## vacuum-separated HfO₂ (211) slab containing 3 cation planes and constructed from the antipolar orthorhombic structure (space group Pbca), bare slab, Miller indices for a 10.0 × 5.2 × 5.0 Å cell
r2SCAN+rVV10 results
remark: not checked against measurements
cation layer 1 effective coordination number (layers numbered from the surface, mean of top and bottom): 5.7
cation layer 2 effective coordination number (layers numbered from the surface, mean of top and bottom): 6.8

## unsupported 6-cation-layer (100) slab cleaved from ferroelectric o-ZrO₂ (Pca21), c-axis polarization, 1 HF added to each side of the slab, in-plane cell area 26 Å²
r2SCAN+rVV10 results
remark: not checked against measurements
cation layer 1 effective coordination number (layers numbered from the surface, mean of top and bottom): 6.1
cation layer 2 effective coordination number (layers numbered from the surface, mean of top and bottom): 6.6
cation layer 3 effective coordination number (layers numbered from the surface, mean of top and bottom): 6.7

## unsupported (001) nanosheet comprising 6 cationic layers of t-Hf₀.₅Zr₀.₅O₂ (P42/nmc), indices defined for lattice constants 3.6, 3.6, 5.2 Å, hafnium and zirconium occupying alternate planes, double-sided adsorption with 2 HF per side in a 26 Å² cell
r2SCAN+rVV10 results
remark: not checked against measurements; it may have no barrier to the lower form; only metastable
cation layer 1 effective coordination number (layers numbered from the surface, mean of top and bottom): 6.6
cation layer 2 effective coordination number (layers numbered from the surface, mean of top and bottom): 7.0
cation layer 3 effective coordination number (layers numbered from the surface, mean of top and bottom): 7.1

## free-standing brookite TiO₂ nanosheet with (100) faces and 6 cation layers, hkl for a 9.2 × 5.4 × 5.1 Å cell, adsorbate-free, in-plane cell optimized, areas quoted as cleaved
r2SCAN+rVV10 results
remark: not checked against measurements
cation layer 1 effective coordination number (layers numbered from the surface, mean of top and bottom): 4.3
cation layer 2 effective coordination number (layers numbered from the surface, mean of top and bottom): 5.9
cation layer 3 effective coordination number (layers numbered from the surface, mean of top and bottom): 5.8

## unsupported (112̄0) nanosheet of 10 cation layers taken from the wurtzite polymorph of GaN (P6_3mc), 1 HF adsorbed on each surface per 29 Å² cell
r2SCAN+rVV10 results
remark: not checked against measurements
cation layer 1 effective coordination number (layers numbered from the surface, mean of top and bottom): 3.4
cation layer 2 effective coordination number (layers numbered from the surface, mean of top and bottom): 4.0
cation layer 3 effective coordination number (layers numbered from the surface, mean of top and bottom): 4.0
cation layer 4 effective coordination number (layers numbered from the surface, mean of top and bottom): 4.0
cation layer 5 effective coordination number (layers numbered from the surface, mean of top and bottom): 4.0